Ir(111) (clean surface), ordered monolayer of the amine C6H7N (R-NH2 → RNH2*, R = phenyl)
functional: rev-vdW-DF2
remark: this kind of calculation missed its lab check; at one density or more, not every molecule is bonded to the surface
packing density with the lowest energy per molecule (out of 3.93, 4.49 and 5.24): 3.93 molecules/nm²

reaction Cu(P(CH3)3)(acac)* → Cu(acac)* + P(CH3)3* on Al/Cu-terminated η2-CuAl(001) (axes b < c < a), acac: acetylacetonate
functional: rev-vdW-DF2
Cu-P distance in the transition state (breaking bond): 3.60 Å
magnitude of the transition state's imaginary frequency (rigid slab): 63 cm-1
net Bader charge on the adsorbate in the transition state: -1.44 e
zero-point correction to the forward barrier: -0.03 eV

zinc-blende CdTe (space group F-43m, no. 216), Ir_Cd center, best-case growth conditions for incorporation, μ_Ir = 0 eV and μ_Cd = -0.52 eV with the elemental standard states as zero
functional: r2SCAN+rVV10 with HSE06 band edges
remark: not checked against measurements
formation energy with Fermi level at valence band top (charge +3): 2.27 eV
formation energy with Fermi level at valence band top (charge +2): 1.95 eV
formation energy with Fermi level at valence band top (charge +1): 2.24 eV
formation energy with Fermi level at valence band top (charge 0): 2.60 eV
formation energy with Fermi level at valence band top (charge -1): 4.02 eV
formation energy with Fermi level in mid gap: 2.60 eV

Si–O scission (cluster: Si(CH3)(OH)2-OSiH3, model for: low-k SiCOH, etchant: aq. H3PO4 with H3O⁺), microsolvated by 3 additional H2O, c(preassociated etchant) = 1 mol/L, associative path
functional: PBE0-D3(BJ)/SMD//B3LYP-D4
remark: this method missed its lab check
Gibbs energy of the reactant complex relative to the separated reactants (25 °C): 12.9 kJ/mol
Gibbs energy of the first transition state relative to the separated reactants (Si-O forms and H transfer, 25 °C): 78.9 kJ/mol
Gibbs energy of the intermediate relative to the separated reactants (adduct, 25 °C): 73.3 kJ/mol
Gibbs energy of the second transition state relative to the separated reactants (Si-O breaks and H transfer, 25 °C): 77.4 kJ/mol
Gibbs energy of the product complex relative to the separated reactants (25 °C): 30.6 kJ/mol

bare GaN(10-10), I atom (in H2ISi; bonded to Si, and to Ga of the surface) of reacted SiH2I2 (split into H2ISi (on Ga and N) and I (on Ga)), coverage 1.01 per nm²
functional: r2SCAN ΔSCF on r2SCAN+rVV10 geometries
remark: its lab check passed, but had no case like this; other products may be lower
core-level I 3d5/2 binding energy (from the vacuum level of the adsorbate-free surface, calibrated to one measured line): 625.53 eV

the gas-phase dissociative ionization e⁻ + InMe3(OMe2) → InMe2(OMe2)⁺ + CH3 + 2 e⁻
functional: CCSD(T)//ωB97X-D3(BJ)
remark: not checked against measurements
thermochemical threshold energy at 0 K: 7.87 eV

diamond-cubic Ge (space group Fd-3m), C on Ge's site next to N on Ge's site, net spin 0 μB at charge -1 and 1 μB at charge -2, in a metastable form at charge -1
functional: DFT-r2SCAN
remark: it has rearranged away from the named sites; one charge is never the lowest (negative U); depends on the cell's size
mass-weighted displacement ΔQ between the charge states (-1/-2): 1.53 amu^½ Å
largest displacement of an atom between the charge states (-1/-2): 0.07 Å

CaF2(111), reaction Ca* + 2 F* + 2 HI(g) → Ca vacancy + CaI2(g) + 2 HF(g) at a top Ca atom (originally bonded to 7 F), in-plane supercell area: 1.52 nm2
functional: r2SCAN+rVV10
remark: this method missed its lab check on which materials etch
overall reaction energy per atom removed: 5.95 eV